Simulation summary

- Au3 Ba1 Pt2 (space group #191), V_Pt^{×}, supercell of 36 atoms: DFT-r2SCAN mean outward shift of the defect site's first shell of neighbours -0.037 Å, largest shift of a host atom 0.074 Å